Computed values

[DFT (PBE)] Hg5In5Sb6Te4 (P-4m2): formation energy from the elements = -0.11 eV/atom